Computed values

| compound | case | functional | remark | result |
|---|---|---|---|---|
| a 2-atom Pd cluster on bare InP(110) | lowest form found, including any reaction with the surface | DFT (PBEsol) | the same calculation in r2SCAN+rVV10 missed its lab check; an atom lies within the surface; includes the cost of raising sunken adatoms to the surface; it reacts with the surface, and a lower structure may well be missing | E$_b$/n relative to isolated adatoms (positive = attractive) 0.06 eV |
| In_3 cluster on the clean RuAl(110) surface | lowest form found, unreacted with the surface | DFT (PBEsol) | the same calculation in r2SCAN+rVV10 missed its lab check | E$_b$/n relative to isolated adatoms (positive = attractive) 0.01 eV; energy cost of splitting off one atom as an isolated adatom 0.01 eV; per-atom atomisation energy of the adsorbed cluster into gas-phase atoms, leaving the clean slab 3.57 eV |
| Sn_3 cluster on a 1T-SnS$_2$ monolayer | lowest form found, unreacted with the surface | r²SCAN+rVV10 | this method missed its lab check | E$_b$/n relative to isolated adatoms (positive = attractive) 0.28 eV; energy cost of splitting off one atom as an isolated adatom 0.68 eV; per-atom atomisation energy of the adsorbed cluster into gas-phase atoms, leaving the clean slab 2.60 eV |
| Mg_6 cluster on a 1T-HfS$_2$ monolayer | lowest form found, unreacted with the surface | DFT (PBEsol) | the same calculation in r2SCAN+rVV10 missed its lab check | E$_b$/n relative to isolated adatoms (positive = attractive) -0.26 eV; energy cost of splitting off one atom as an isolated adatom -0.44 eV; formation energy per metal atom (reference: bulk metal) 0.23 eV; per-atom atomisation energy of the adsorbed cluster into gas-phase atoms, leaving the clean slab 1.49 eV; energy to split into supported clusters of 4 and 2 atoms 0.14 eV; energy to split into supported clusters of 3 and 3 atoms -0.18 eV |
| Co_6 on β-Si$_3$N$_4$(10-10) (4.5 NH$_2$ nm⁻² and 4.5 NH nm⁻²) | lowest form found, unreacted with the surface | HSE06+D3(BJ)//r²SCAN+rVV10 | the same calculation in r2SCAN+rVV10 missed its lab check; may include a change of the surface itself; an atom lies within the surface | E$_b$/n relative to isolated adatoms (positive = attractive) 0.99 eV |
| Mg ad-cluster of 3 atoms on Ta(110) | lowest form found, unreacted with the surface | RPBE | the same calculation in r2SCAN+rVV10 missed its lab check | E$_b$/n relative to isolated adatoms (positive = attractive) -0.02 eV; energy cost of splitting off one atom as an isolated adatom -0.04 eV; formation energy per metal atom (reference: bulk metal) -0.36 eV; per-atom atomisation energy of the adsorbed cluster into gas-phase atoms, leaving the clean slab 1.69 eV |
| Pt_6 cluster on a 1T-PtSe$_2$ monolayer | lowest form found, unreacted with the surface | r²SCAN+rVV10 | this method missed its lab check; rests on an intact structure that is metastable against reacting with the surface | E$_b$/n relative to isolated adatoms (positive = attractive) 1.18 eV; energy cost of splitting off one atom as an isolated adatom 1.71 eV; formation energy per metal atom (reference: bulk metal) 1.80 eV; per-atom atomisation energy of the adsorbed cluster into gas-phase atoms, leaving the clean slab 4.31 eV; energy to split into supported clusters of 4 and 2 atoms 2.50 eV; energy to split into supported clusters of 3 and 3 atoms 3.10 eV |
| Nb_5 cluster on the clean GaAs(110) surface | lowest form found, unreacted with the surface | r²SCAN+rVV10 | this method missed its lab check; an atom lies within the surface; rests on an intact structure that is metastable against reacting with the surface | E$_b$/n relative to isolated adatoms (positive = attractive) 1.09 eV; formation energy per metal atom (reference: bulk metal) 1.40 eV; per-atom atomisation energy of the adsorbed cluster into gas-phase atoms, leaving the clean slab 5.36 eV; energy to split into supported clusters of 3 and 2 atoms 0.89 eV |